{"formula": "free-standing TiO2(001) thin film (rutile, P42/mnm, 10 cation layers)", "case": "2 O per face swapped for 2 Cl each, both faces, 2×2 cell of area 84 Å²", "xc": "r²SCAN+rVV10", "remark": "not checked against measurements", "mean bond length in cation plane 1 from each surface, averaged over both sides [Å]": 1.936, "mean bond length in cation plane 2 from each surface, averaged over both sides [Å]": 1.888, "mean bond length in cation plane 3 from each surface, averaged over both sides [Å]": 1.941, "mean bond length in cation plane 4 from each surface, averaged over both sides [Å]": 1.945, "mean bond length in cation plane 5 from each surface, averaged over both sides [Å]": 1.948}
{"formula": "substrate-free Hf0.5Zr0.5O2 film with a thickness of 8 cation layers, cut parallel to the (101) plane of the polar Pca21 crystal", "case": "polar axis: c, ordering: alternate Hf/Zr planes, supercell: 1×2, O²⁻ transferred from negative to positive face: 1 per 74 Å²", "xc": "r²SCAN+rVV10", "remark": "not checked against measurements", "mean cation–anion bond length in cation layer 1 (numbered from the positively polarized face) [Å]": 2.046, "mean cation–anion bond length in cation layer 2 (numbered from the positively polarized face) [Å]": 2.126, "mean cation–anion bond length in cation layer 3 (numbered from the positively polarized face) [Å]": 2.139, "mean cation–anion bond length in cation layer 4 (numbered from the positively polarized face) [Å]": 2.139, "mean cation–anion bond length in cation layer 5 (numbered from the positively polarized face) [Å]": 2.141, "mean cation–anion bond length in cation layer 6 (numbered from the positively polarized face) [Å]": 2.139}